formula & case & functional & remark & avg. Zn Born effective charge (BEC, aa component) [e] & mean Born charge of zinc in the b direction [e] & average c-axis Born charge of zinc [e] & avg. O Born effective charge (BEC, aa component) [e] & mean Born charge of oxygen in the b direction [e] & average c-axis Born charge of oxygen [e] \\
\hline
rutile TiO$_{2}$ supercell (12 formula units) with 2 Zn and 4 Ta substituting for Ti atoms & lowest arrangement found, stress-free, space group Cmm2, the ideal rutile cell's axes a ≤ b & PBEsol on r2SCAN+rVV10 geometries & not checked against measurements & 2.48 & 2.48 & 2.79 & -2.95 & -2.95 & -3.16 \\
defective SrTiO$_{3}$ in the perovskite structure with 1 O vacancy and 1 Ti-site Zn per 8 f.u. & most favorable arrangement found, cell and ions relaxed, space group P1, referred to pseudo-cubic axes a ≤ b ≤ c & PBEsol on r2SCAN+rVV10 geometries & not checked against measurements; its symmetry isn't settled & 1.56 & 3.08 & 3.09 & -2.96 & -3.04 & -3.06 \\